[scalar-relativistic r²SCAN] an isolated pair of neutral Ne and Cs atoms, lowest electronic state found, spin-unrestricted: expectation value of S² (0.6 Å apart) = 0.99, expectation value of S² (0.7 Å apart) = 0.75, expectation value of S² (0.8 Å apart) = 0.75, expectation value of S² (0.9 Å apart) = 0.75, expectation value of S² (1 Å apart) = 0.75, expectation value of S² (1.1 Å apart) = 0.75
[RPBE-D3//r²SCAN+rVV10] imidazole adsorbed on hydroxylated α-Al2O3(0001), with 15.3 bridging OH per nm², non-dissociative adsorption, θ = 0.73 nm⁻² (remark: not checked against measurements): adsorption energy (negative if bound) = -0.68 eV
[HSE] B-tantalum pentoxide, Agᵢ (remark: a lower state may be missing; less sure for a partly filled d or f shell; the host's gap is unsure; this method missed its lab check): transition level above valence band (+4/+3) = 0.63 eV, transition level below conduction band (+4/+3) = 4.13 eV, transition level above valence band (+3/+2) = 1.00 eV, transition level below conduction band (+3/+2) = 3.76 eV, transition level above valence band (+2/+1) = 1.24 eV, transition level below conduction band (+2/+1) = 3.52 eV
[HSE] wz-Al₀.₆₇Sc₀.₃₃N with Si and compensating vacancies on 18.8% and 6.25% of the cation lattice sites, respectively, fully relaxed, single Al₂₀Sc₁₆Si₉N₄₈ SQS (remark: the same calculation in r2SCAN+rVV10 missed its lab check): electromechanical coupling kt² = 21.4 %
[r²SCAN+rVV10//rev-vdW-DF2] BCl* on B-precovered Mo(110), 23.2 B nm⁻², surface cell area 1.12 nm² (remark: the same calculation in rev-vdW-DF2 missed its lab check on clean surfaces): formation energy (against BH3(g), HCl(g) and H2(g)) = -2.66 eV, change in adsorption energy from the clean surface (positive if weaker) = -0.15 eV
[r²SCAN+rVV10] unsupported (001) thin film of brookite-phase TiO₂ with 6 cation layers, indices referred to a 9.2 × 5.4 × 5.1 Å cell, in-plane lattice parameters optimized, as-cut areas used, clean surfaces (remark: not checked against measurements): mean bond length in cation layer 1 (counted from the surface, mean of both faces) = 1.837 Å, mean bond length in cation layer 2 (counted from the surface, mean of both faces) = 1.916 Å, mean bond length in cation layer 3 (counted from the surface, mean of both faces) = 1.943 Å
[HSE06 on r²SCAN geometries] InGaZnO₄ in the amorphous phase, Zn atom (neighbours O at 2.00, 2.01, 2.03, 2.03 and 2.17 Å; nearest metal In at 3.04 Å; 2.41 Å from the defect) at interstitial H (charge +1; as a hydroxyl; nearest metals Zn at 2.3 Å, Zn at 2.4 Å, Zn at 2.5 Å, In at 2.5 Å and In at 2.7 Å) (remark: such values missed their lab check; a learned potential made the glass): quadrupole coupling C_Q of ⁶⁷Zn = 11.1 MHz, field-gradient asymmetry η = 0.88
[PBEsol (partly with r²SCAN force constants) + T-matrix and Boltzmann transport] indium phosphide (InP), Ga(In), electrically neutral (remark: the same calculation in r2SCAN missed its lab check): threshold defect concentration (lowering the lattice thermal conductivity at 300 K by 10%) = 1.4e+19 cm⁻³, threshold defect concentration (lowering the lattice thermal conductivity at 300 K by 50%) = 2.3e+20 cm⁻³